1. 4H-SiC in P6₃mc, interstitial H adjacent to substitutional vanadium on the Si site, 4H polytype, charge -2, spin 1, on the quasi-cubic site of Si, about Cs symmetry, nucleus: Si with 4 C at 1.82 to 1.90 Å, 3.11 Å from the atom with the most spin, mean of 2 alike: r2SCAN on HSE06 geometries (remark: the isotropic part lacks core polarization) isotropic ²⁹Si hyperfine coupling a -20.4 MHz, axial ²⁹Si hyperfine coupling b (A∥ = a + 2b) -0.96 MHz
2. diamond cubic Si in Fd-3m, Au on Si's site next to interstitial vanadium (V, which isn't a vacancy), charge +2, spin 1, about C2v symmetry, nucleus: Si with 3 Si at 2.35 to 2.39 Å, 1 V at 2.45 Å and 1 Au at 2.48 Å, 2.45 Å from the atom with the most spin, mean of 2 alike: PBEsol on HSE06 geometries (remark: the isotropic part lacks core polarization) isotropic ²⁹Si hyperfine coupling a 15.9 MHz, axial ²⁹Si hyperfine coupling b (A∥ = a + 2b) 2.79 MHz
3. beta-Si₃N₄, substitutional Bi on the Si site, charge 0, spin 1/2, about Cs symmetry, nucleus: Si with 4 N at 1.69 to 1.76 Å, 1.69 Å from the atom with the most spin, mean of 2 alike: HSE06 (remark: this charge is never the stable one; the isotropic part lacks core polarization) isotropic ²⁹Si hyperfine coupling a 9.04 MHz, axial ²⁹Si hyperfine coupling b (A∥ = a + 2b) -0.94 MHz